Q: What does r²SCAN give for tetragonal NiPt4S5 in P42/mmc (temperature: 300)?
A: The lattice thermal conductivity in its best direction at 300 K by the Boltzmann equation in r2SCAN is 46.66 W/(m K), the mean lattice thermal conductivity with one isotope of each element at 300 K by the Boltzmann equation in r2SCAN is 36.99 W/(m K), the share of the heat-carrying phonons' scattering that is by four-phonon collisions at 300 K by the Boltzmann equation in r2SCAN is 7.0 %, the free path beyond which half of the heat is carried at 300 K by the Boltzmann equation in r2SCAN is 133.3 nm, the lattice thermal conductivity along a at 300 K by the Boltzmann equation in r2SCAN is 46.66 W/(m K) and the lattice thermal conductivity along b at 300 K by the Boltzmann equation in r2SCAN is 46.66 W/(m K).